First-principles data

Within dielectric-dependent PBE0, amorphous B0.9Nb0.1O1.6 on GaN (remark: a learned potential made the glass) is found to have a theoretical insulator gap of 7.964 eV.
the CdGeAs2(110) [I-42d]/AgGaSe2(110) [I-42d] heterojunction was studied in r2SCAN+rVV10 (remark: not checked against measurements), where its valence offset (film less substrate) equals 0.47 eV and its conduction offset (film less substrate) equals -0.23 eV.
Within r2SCAN with HSE06 band edges, WB on Si(110) (remark: this method failed its lab check) is found to have an electron barrier of 0.46 eV and a hole barrier of 0.66 eV.
the TaN(10-11) [P-6m2]/CaGeN2(110) [I-42d] interface was studied in r2SCAN+rVV10 with HSE06 band edges (remark: this method failed a lab check: a barrier's change between two metals on one substrate), where its electron barrier equals 1.31 eV and its hole barrier equals 2.70 eV.
Within r2SCAN+rVV10, P63/mmc BN(0001) on P4/nmm LaSF(001) is found to have a work of separation of 0.31 J/m², a shortest distance across of 3.44 Å and an interface dipole of -0.34 eV.
Within r2SCAN+rVV10, a film of HfZrO4(102) [P21] on Ti(0001) [P63/mmc], which rearranged (remark: this method missed its lab check) is found to have a static permittivity of the film's bulk crystal along the normal of 21.1 and an electronic permittivity of the film's bulk crystal along the normal of 4.88.
Within r2SCAN with HSE06 band edges, the VZn3/AlGaN2(0001) metal-semiconductor junction (remark: this method failed its lab check) is found to have an electron barrier of 1.00 eV and a hole barrier of 3.18 eV.
a film of NdTe(100) [Fm-3m] on TmMg(111) [Pm-3m] was studied in r2SCAN+rVV10, where its work of separation equals 1.35 J/m², its shortest distance across equals 2.94 Å and its contact potential equals 0.17 eV.
Cm AlGa3N4(010) [wurtzite (11-20)] on Cmcm Ta3N5(110) was studied in r2SCAN+rVV10, where its work of separation equals 1.78 J/m², its shortest distance across equals 1.87 Å and its interface dipole equals 0.37 eV.
Within r2SCAN+rVV10, a film of MgTi2O5(001) [Cmcm] on AgCu2PS4(010) [Pmn21] is found to have a work of separation of 0.41 J/m², a shortest distance across of 1.95 Å and an interface dipole of -0.64 eV.
the Ba3TiS5(001) [I4/mcm]/Ba2PdF6(100) [Cmce] heterojunction was studied in r2SCAN+rVV10 with HSE06 band edges, where its valence offset (film less substrate) equals 2.81 eV and its conduction offset (film less substrate) equals 0.99 eV.
monolayer PtS2 on Au(110) was studied in r2SCAN+rVV10, where its unrelaxed work of separation equals 0.882 J/m², its spacing equals 2.338 Å, its work function of the contact equals 5.076 eV and its change of vacuum level on adding the sheet equals 0.000 eV.
Within r2SCAN with HSE06 band edges, the HfSi2/GaSb(110) metal-semiconductor junction (remark: this method failed a lab check: a barrier's change between two contacts on one III–V crystal; this method failed a lab check: a barrier's change between two nitrides or other such compounds on Si or Ge) is found to have an electron barrier of 0.39 eV and a hole barrier of 0.15 eV.
Within dielectric-dependent PBE0, an a-Al0.8Si0.2O1.37N0.15/GaAs stack (remark: a learned potential made the glass; this method failed its lab check) is found to have a theoretical insulator gap of 7.020 eV.
NaTa0.25Nb0.75O3/AgTaO3 on AgTaO3(001) was studied in a dielectric-dependent hybrid + SOC, where its hole barrier from the first layer into the second equals -0.658 eV, its theoretical first layer's gap equals 3.499 eV and its theoretical second layer's gap equals 3.324 eV.
Within r2SCAN with HSE06 band edges, the ZrNi2Si2/6H-SiC(0001) metal-semiconductor junction (remark: this method failed its lab check) is found to have an electron barrier of 1.69 eV and a hole barrier of 1.21 eV.